Simulation summary

Q: What does RPBE on r2SCAN geometries give for Mn diffusing interstitially in tantalum carbide in Fm-3m (remark: not checked against measurements)?
A: The migration barrier in all three dimensions is 1.63 eV and the solution energy at the highest saddle point, relative to bulk Mn is 7.49 eV.

Task: estimate the HSE06 result for He diffusing interstitially in monoclinic gallium oxide (path: the lowest for long-range travel along one line, charge 0) (remark: not checked against measurements).
Answer: migration energy 0.57 eV, pressure derivative of the migration barrier, dE_m/dP 2.1 Å3, biaxial strain sensitivity of the activation energy for migration, (001) plane, tension positive -41 meV/% and strain sensitivity of the diffusion (migration) barrier, ∂Em/∂ε, uniaxial stress along [100], tension positive -18 meV/%

Q: What does optB86b-vdW on r2SCAN geometries give for Au migration by the vacancy mechanism in Ti2N in P42/mnm (on Ti's site, paired with a vacancy of Ti) (remark: not checked against measurements; activation energies built on it missed their lab check)?
A: The migration barrier Em (∥ [001]) is 2.36 eV, the upper bound on the barrier to 3D long-range migration, Em is 2.68 eV and the highest transition-state energy among the impurity hops, referenced to the ground-state impurity–vacancy complex is 0.92 eV.

Task: estimate the optB86b-vdW on r2SCAN geometries result for Li diffusion by exchange with a vacancy in tungsten carbide in P-6m2 (substitutional on the W site, paired with V_W) (remark: not checked against measurements; activation energies built on it missed their lab check).
Answer: migration energy in the (001) plane 2.98 eV, upper bound on the barrier to 3D long-range migration, Em 4.06 eV and highest transition-state energy among the impurity hops, referenced to the ground-state impurity–vacancy complex 0.76 eV

Task: estimate the PBEsol result for Li diffusing interstitially in anatase titanium dioxide in I41/amd (path: the lowest for long-range travel, charge +1) (remark: not checked against measurements).
Answer: migration energy 0.51 eV, pressure derivative of the migration barrier, dE_m/dP 0.8 Å3, biaxial strain sensitivity of the activation energy for migration, (001) plane, tension positive 28 meV/%, minimum strain derivative of the migration barrier over orientations, uniaxial stress along [100] (tensile strain positive) -37 meV/% and max. dE_m/dε over orientations (uniaxial stress ∥ [100], tensile ε > 0) 60 meV/%

Q: What does PBEsol on r2SCAN geometries give for Co diffusing interstitially in nickel monosilicide in Pnma (lattice parameters b < a < c) (remark: not checked against measurements)?
A: The migration energy in the (100) plane is 2.39 eV, the migration barrier in all three dimensions is 2.71 eV, the solution energy at the highest saddle point, relative to bulk Co is 2.90 eV, the energy of the true interstitial relative to the lowest-energy configuration, in which it occupies a host site is 0.33 eV and the activation energy for migration as a true interstitial, with no stop on a host atom's site is 2.43 eV.

Task: estimate the optB86b-vdW on r2SCAN geometries result for Mo diffusing interstitially in tantalum hemicarbide in P-3m1 (remark: not checked against measurements).
Answer: migration energy in the (001) plane 2.72 eV, upper bound on the barrier to 3D long-range migration, Em 3.33 eV and solution energy at the highest saddle point, relative to bulk Mo 9.92 eV

Q: What does PBEsol on r2SCAN geometries give for W migration by the interstitial mechanism in Ti2AlN in P63/mmc (remark: not checked against measurements; a lower, disordered structure isn't counted)?
A: The migration energy in the (001) plane is 0.36 eV, the upper bound on the barrier to 3D long-range migration, Em is 8.70 eV and the solution energy at the highest saddle point, relative to bulk W is 4.25 eV.

Task: estimate the r²SCAN result for diffusion of the O vacancy along the Σ5 (210)[001] symmetric tilt grain boundary in rock-salt MgO (charge +2) (remark: not checked against measurements; no finite-size charge correction).
Answer: [001] migration barrier 1.36 eV, [1-20] migration barrier 1.55 eV and excess migration barrier over bulk for the easiest direction -0.86 eV

Task: estimate the r²SCAN result for vacancy-assisted diffusion of substitutional W on Cu sites in copper (path: the lowest for long-range travel).
Answer: migration energy 1.16 eV

Q: What does PBEsol give for vacancy-assisted diffusion of substitutional N on Si sites in silicon (path: the lowest for long-range travel, charge -1)?
A: The migration energy is 2.54 eV.

Task: estimate the RPBE on r2SCAN geometries result for Co diffusion by exchange with a vacancy in molybdenum monocarbide in P-6m2 (substitutional on the Mo site, paired with V_Mo) (remark: not checked against measurements; activation energies built on it missed their lab check).
Answer: migration energy in the (001) plane 2.69 eV, upper bound on the barrier to 3D long-range migration, Em 3.16 eV and highest transition-state energy among the impurity hops, referenced to the ground-state impurity–vacancy complex 2.09 eV